DFT results

At the PET-OMAD-S (machine-learned potential) level, cubic V₃ZrC₄ (Pm3̄m) (remark: without LO-TO splitting) shows a top zone-centre optical mode of 796 cm-1. At the PBEsol level, orthorhombic Co₂Mo (Cmcm) (P = 15 GPa) (remark: without LO-TO splitting) shows a top zone-centre optical mode of 326 cm-1. At the r2SCAN level, triclinic TiCu₂BaS₃Se (P1) (remark: without LO-TO splitting) shows a top zone-centre optical mode of 430 cm-1. At the r2SCAN level, triclinic ZnK₃F₆ (P1̄) (remark: without LO-TO splitting) shows a top zone-centre optical mode of 455 cm-1. According to r2SCAN, trigonal PbSrTeO₆ (P312) (applied [0001]–[112̄0] shear of +3%) (remark: without LO-TO splitting) has a top zone-centre optical mode of 676 cm-1. According to PBEsol, Li5AuO4 (C2/m) (remark: without LO-TO splitting) has a top zone-centre optical mode of 633 cm-1. According to LDA, orthorhombic Sn₂AgTe₃ (Immm) (+3% strain along [010], no Poisson relaxation) (remark: without LO-TO splitting) has a top zone-centre optical mode of 122 cm-1. According to PBEsol, Ga4AlP5 (I-4) (remark: without LO-TO splitting) has a top zone-centre optical mode of 429 cm-1. According to PET-OMat-S (machine-learned potential), trigonal Be₂LiNaP₂ (P3̄m1) (remark: without LO-TO splitting) has a top zone-centre optical mode of 663 cm-1. At the PET-OMat-S (machine-learned potential) level, orthorhombic ZnNiPt₂ (Cmmm) (remark: without LO-TO splitting) shows a top zone-centre optical mode of 226 cm-1. According to PET-OMat-S (machine-learned potential), hexagonal ZnIrNb (P6̄2m) (remark: without LO-TO splitting) has a top zone-centre optical mode of 237 cm-1. According to PET-OMAD-S (machine-learned potential), tetragonal WTiGeSi₃ (P4mm) (remark: without LO-TO splitting) has a top zone-centre optical mode of 344 cm-1. According to rVV10, monoclinic Fe₂SnI₆ (C2/m) (remark: doubtful: the run may have ended in a false, metastable or unconverged electronic or spin state; without LO-TO splitting) has a top zone-centre optical mode of 163 cm-1. At the r2SCAN level, orthorhombic ordered K₁.₅Li₀.₅O (Ibam) (remark: without LO-TO splitting) shows a top zone-centre optical mode of 602 cm-1. At the PBEsol level, trigonal Zn₆S₃Se₂Te (P3m1) (remark: without LO-TO splitting) shows a top zone-centre optical mode of 327 cm-1. According to r2SCAN, triclinic AlInCdSe₃Te (P1) (+3.6% strain along [100], no Poisson relaxation) (remark: without LO-TO splitting) has a top zone-centre optical mode of 343 cm-1.